First-principles data

- Mn₃Pt on a-ZrO₂: r²SCAN (remark: a learned potential made the glass; this method failed a lab check: effective work function on HfO₂) effective work function 4.416 eV
- Pnma lead chloride (101) grown on I-42d silver indium selenide (110): r2SCAN+rVV10 work of separation 0.48 J/m², shortest distance across 2.57 Å, interface dipole -0.48 eV
- InAs0.5P0.5/In0.875Ga0.125As on InP(001): HSE06 with spin–orbit coupling electron barrier from the first layer into the second -0.229 eV, hole barrier from the first layer into the second -0.236 eV, calculated first layer's gap 0.834 eV, calculated second layer's gap 0.369 eV
- lead(111)/potassium bromide (001): r2SCAN+rVV10 with HSE06 band edges electron barrier 2.58 eV